Q: What does HSE06 + transition-state theory with r2SCAN prefactors give for V_O in low-density a-InGaZnO4 (5.24 g/cm³) (168-atom supercell, sample 4) (remark: a learned potential made the glass; not checked against measurements)?
A: The log10 of the defect's diffusivity in cm²/s (at 100 °C, Fermi level at the conduction band minimum, with trapping at charge 0) is -25.8, the log10 of the defect's diffusivity in cm²/s (at 200 °C, Fermi level at the conduction band minimum, with trapping at charge 0) is -20.9, the log10 of the defect's diffusivity in cm²/s (at 300 °C, Fermi level at the conduction band minimum, with trapping at charge 0) is -17.8 and the log10 of the defect's diffusivity in cm²/s (at 400 °C, Fermi level at the conduction band minimum, with trapping at charge 0) is -15.5.

Q: What does r2SCAN-D4//ωB97X-D3(BJ) give for gaseous BHEt (name: ethylhydridoboron) (remark: not checked against measurements)?
A: The vertical ionization energy is 8.03 eV.